Calculated properties

With DFT (LDA), we obtain for neutral lithium at an interstitial site in ordered ZnS0.5Se0.5 (#115) (32-atom cell, from the pure elements) (remark: doubtful: it includes the strain energy of another functional's geometry) an energy of formation of 0.05 eV.
With DFT (r2SCAN), we obtain for a neutral zinc monovacancy (site 5 of 5) in MgZn5O6 (#156) (36-atom cell, from the pure elements) an energy of formation of 6.14 eV.